{"compound": "amorphous HfO2 with 6.7×10¹⁴ OH/cm²", "system": "reaction O-H* + Hf(NMe2)4 → O-Hf(NMe2)3* + HNMe2 (Hf(NMe2)4 = tetrakis(dimethylamido)hafnium) at a full inhibitor layer of pinacolborane (bound by HBpin + H* → BC6H12O2* + H2; 3.3 per nm²), less one molecule per cell,, 1.19 nm² surface unit cell", "method": "rev-vdW-DF2//r2SCAN+rVV10", "remark": "not checked against measurements; a surface atom is drawn up, over an unknown barrier; one patch of a glass that a learned potential made", "ΔE_rxn (separated reactants → adsorbed products) [eV]": 1.49}